Formula; Space group; System; Method; Remark; Defect formation energy [eV]
rhombohedral NiPtF6; R-3; neutral H_i, 32-atom supercell, elemental reference states; WC; doubtful: it includes the strain energy of another functional's geometry; 0.16
monoclinic W2MoGeSi5; Cm; neutral V_Si (next to 3 Ge, 1 Mo, 2 Si and 4 W), 27-atom supercell, elemental reference states; r2SCAN; -; 2.32
triclinic Ga2Al3As3Sb2; P1; neutral Al_Ga (next to 3 As and 1 Sb), 30-atom supercell, elemental reference states; PBE+D3; doubtful: it includes the strain energy of another functional's geometry; -0.20
wurtzite GaN; P63mc; neutral Ga vacancy, 36-atom cell, N-rich; PET-OMat-S+D3(BJ) (machine-learned potential); -; 6.42
tetragonal cadmium monoxide (CdO); P42/mnm; neutral V_O, oxygen-rich, 32 atoms/cell; r2SCAN; -; 2.66
KTaO3; Pm-3m; neutral Ta vacancy, 35-atom cell, from the pure elements; MACE-MPA-0 (machine-learned potential); -; 16.91
tetragonal SrAu2O4; I41/a; neutral Au_i, 28-atom supercell, elemental reference states; r2SCAN; doubtful; 4.99
trigonal GeSi11; P3m1; neutral V_Si (site 3 of 11), silicon-rich, 48 atoms/cell; MACE-MPA-0 (machine-learned potential); -; 2.77
BaAg2SnSe4; I222; neutral Ag-on-Sn antisite, 32-atom cell, from the pure elements; PBE; doubtful; 2.56
hexagonal niobium(IV) selenide (NbSe2); P63/mmc; neutral V_Se (site 1 of 2), niobium-rich, 36 atoms/cell; PBE+D3(BJ); -; 0.97
L12 Pd3Fe; -; neutral Pd_Fe, iron-rich, 32 atoms/cell; SevenNet-l3i5 (machine-learned potential); -; 0.98
WMo3Se2Te6; P3m1; neutral Mo vacancy (site 1 of 3), 36-atom cell, from the pure elements; PBE; doubtful: it includes the strain energy of another functional's geometry; 3.50